First-principles data

LiBiMnO4 (Imma, #74)
functional: r2SCAN
largest on-site spin moment: 3.710 μ_B